Calculations on BaVS3 (space group Cmc21) with r2SCAN meta-GGA (remark: doubtful: this method may have relaxed the cell to another structure than the given one) yield a maximum local spin moment of 0.968 μB. With GGA-PBEsol, we obtain for a (001)-oriented slab of TaMo (roughly 11 Å in thickness, a {110} face of the cubic parent, outermost tantalum substituted with titanium) a work function φ of 4.58 eV. Calculations on a Sr2Pt3Zn6(10-10) slab (space group P-62m) (film thickness 20.0 Å) with GGA-PBEsol yield a work function φ of 3.41 eV. With r2SCAN meta-GGA, we obtain for a Rb3O4F(100) slab (space group I4/mmm) (film thickness 10.1 Å) a work function φ of 3.78 eV. Calculations on Ba2Pt2Al (space group R-3m) with OFR2 yield a computed energy band gap of 0.00 eV. With r2SCAN meta-GGA, we obtain for a neutral S vacancy (next to 3 Al and 1 Zn) in ZnAl5S8 (space group I-4m2) (28-atom cell) a mean outward relaxation of the nearest neighbours around the defect of -0.488 Å and a maximum host-atom displacement of 1.793 Å. Calculations on a Mg3Zn2(100) slab (space group Immm) (film thickness 4.4 Å) with GGA-PBEsol yield a work function φ of 3.79 eV. With DD-RSH-CAM, we obtain for a neutral H interstitial in RbScS2O8 (space group P-3) (36-atom cell) a total magnetic moment per cell of 1 μB and a maximum local spin moment of 0.863 μB.